First-principles data

At the PBEsol level, a neutral palladium monovacancy (VPd) (next to 2 Al, 6 Au and 5 Pd) in Pd<sub>6</sub>Au<sub>5</sub>Al (space group Immm, no. 71) (supercell of 24 atoms) (remark: doubtful: it relaxed to a cell whose proportions differ from the given one's by over 8%) shows a density of states within about 0.4 eV of the Fermi level of 0.481 states/eV per atom. At the r2SCAN+D3(BJ)-ATM level, BaCaCuBiO<sub>5</sub> (space group P4mm, no. 99) shows a largest spin moment on one atom of 0.000 μB. At the HISS level, the (100) face of LaRuFeP<sub>2</sub> (space group I-4m2, no. 119) (t<sub>film</sub> = 9.8 Å) shows a work function of 4.32 eV. According to HSE06, the (001) surface of SrPO3F (space group P21/c) (6.9 Å film) has a computed smallest direct gap of 6.609 eV. According to TASK, a gallium substitutional on silicon (GaSi) in Sr<sub>3</sub>SiO<sub>5</sub> (tristrontium silicate) (space group P4/ncc, no. 130) (site fraction 1/4) has a net spin moment of the cell of 0.998 μB and a largest spin moment on one atom of 0.197 μB. At the r2SCAN level, B2 PtAl shows a density of states within about 0.4 eV of the Fermi level of 0.315 states/eV per atom. At the HSE06 level, WMoSi<sub>3</sub>C<sub>5</sub> (space group R3m, no. 160) shows a density of states within about 0.4 eV of the Fermi level of 0.270 states/eV per atom. According to GW (G0W0 from r2SCAN), Rb<sub>2</sub>K<sub>2</sub>Zn<sub>2</sub>SiGe (space group Amm2, no. 38) has a computed band gap of 1.09 eV. At the HSE06+D3 level, a sheet of ZnTeMoO6 (space group P21212) (1 layer) shows a computed band gap of 4.33 eV. At the r2SCAN level, a (010) surface slab of Mg<sub>2</sub>ZnSi (approximately 8 Å thick, indexed in the ordered unit cell, with Cd on the outermost Mg sites) shows a computed band gap of 0.00 eV. According to WC, a hafnium substitutional on tantalum (HfTa) in TaNbW<sub>6</sub> (space group P4/mmm, no. 123) (site fraction 1/4) (remark: doubtful: it includes the strain energy of another functional's geometry) has a substitution energy of 0.38 eV. At the LDA level, the (110) face of Ag<sub>2</sub>HgGeSe<sub>2</sub>Te<sub>2</sub> (space group Fmm2, no. 42) (t<sub>film</sub> = 9.2 Å) (remark: doubtful: it includes the strain energy of another functional's geometry) shows a surface energy of 0.47 J/m2. According to PBEsol, the (100) surface of Fe2ZrSi2 (space group I4/mmm) (3.8 Å film) has a magnetic moment of 0.49 μB/atom. According to HSE06, the (11-20) face of In<sub>3</sub>AlAs<sub>2</sub>Sb<sub>2</sub> (space group P3m1, no. 156) (t<sub>film</sub> = 8.8 Å) (remark: doubtful: it includes the strain energy of another functional's geometry) has a surface energy of 0.33 J/m2. According to r2SCAN, the (010) face of Pb<sub>4</sub>SnSe<sub>2</sub>Te<sub>3</sub> (space group Imm2, no. 44) (t<sub>film</sub> = 9.5 Å) has an electron affinity of 3.66 eV. At the PBEsol level, a neutral carbon monovacancy (v<sub>C</sub>) in Zr<sub>3</sub>VC<sub>2</sub> (space group P6<sub>3</sub>/mmc, no. 194) (36 atoms per supercell, pure elements as reference) (remark: not the ground state; doubtful: the cells may differ in a second way, such as a distortion that only some of them made, so their differences needn't come from the stated change) shows a formation energy of 1.38 eV. At the PBEsol level, neutral interstitial copper (Cu<sub>i</sub>) in LaCu<sub>2</sub>Ga<sub>3</sub> (space group P6/mmm, no. 191) (supercell of 36 atoms) shows a density of states within about 0.4 eV of the Fermi level of 0.329 states/eV per atom. At the r2SCAN+rVV10 level, the (001) face of MnSe<sub>2</sub>O<sub>5</sub> (space group C2/c, no. 15) (t<sub>film</sub> = 5.1 Å) shows a computed band gap of 2.55 eV. At the PBEsol level, a neutral indium monovacancy (v<sub>In</sub>) in VNi<sub>6</sub>In (space group P4/mmm, no. 123) (32 atoms per supercell, pure elements as reference) shows a formation energy of 2.53 eV. At the N12 level, the (110) surface of La8AgCu2 (space group C2/m) (14.9 Å film) shows a work function of 2.37 eV. According to PBEsol, a neutral Nb vacancy in NbRuAu (space group Cmcm) (36-atom cell) has a density of states within about 0.4 eV of the Fermi level of 0.563 states/eV per atom. At the HSE06 level, a neutral copper monovacancy (VCu) in CaCuF<sub>6</sub> (space group R-3, no. 148) (supercell of 32 atoms) shows a density of states within about 0.4 eV of the Fermi level of 0.001 states/eV per atom, a net spin moment of the cell of 1 μB and a largest spin moment on one atom of 0.661 μB. According to vdW-DF-C09, a cadmium substitutional on zinc (CdZn) (11-fold site) in Ir<sub>2</sub>AuZn<sub>4</sub> (space group Cmmm, no. 65) (site fraction 1/16) has a density of states within about 0.4 eV of the Fermi level of 0.302 states/eV per atom. At the mTASK level, a vanadium substitutional on rhenium in SrReO<sub>3</sub> (space group C2/m, no. 12) (site fraction 1/6) shows a computed widest gap near the Fermi level of 0.978 eV and a computed gap between filled and empty levels of 0.978 eV.